When Zn4Pd6SnPb [C2/m] (on the lattice of Mg4Pd6SnPb) is calculated with rev-vdW-DF2, the density of states within about 0.4 eV of the Fermi level is 0.417 states/eV per atom.

We ran DFT (r2SCAN) on HfTa2Ir3Zn6 [Cmm2] and found that its density of states within about 0.4 eV of the Fermi level is 0.445 states/eV per atom.

When Ta3ReS8 [P-6m2, hexagonal] (ε_biax = +3% in the (0001) plane) is calculated with LAK, the density of states within about 0.4 eV of the Fermi level is 0.574 states/eV per atom.

We ran hybrid DFT (HSE06) on TaW2Mo8 [C2/m, monoclinic] and found that its density of states within about 0.4 eV of the Fermi level is 0.388 states/eV per atom.

We ran optPBE-vdW on MgLaIrGe2 [C2, monoclinic] and found that its density of states within about 0.4 eV of the Fermi level is 0.451 states/eV per atom.

We ran DFT-PBEsol on Ni2Au3CuSn6 [P-31m, trigonal] (+1% biaxial strain in (0001), no Poisson relaxation) (remark: doubtful: the average over energy may be far from the value at the Fermi level itself, and can even change the other way) and found that its density of states within about 0.4 eV of the Fermi level is 0.416 states/eV per atom.

We ran DFT (r2SCAN) on Al3SbAs2 [P-3m1, trigonal] (ordered, space group P3m1, 33% unlike pairs) and found that its density of states within about 0.4 eV of the Fermi level is 0.282 states/eV per atom and its energy relative to the P-3m1 order with 33% unlike pairs is 2.957 meV/atom.

We ran OFR2 on Sc4Rh8Zn2CdGa [I4/mmm] and found that its density of states within about 0.4 eV of the Fermi level is 0.420 states/eV per atom.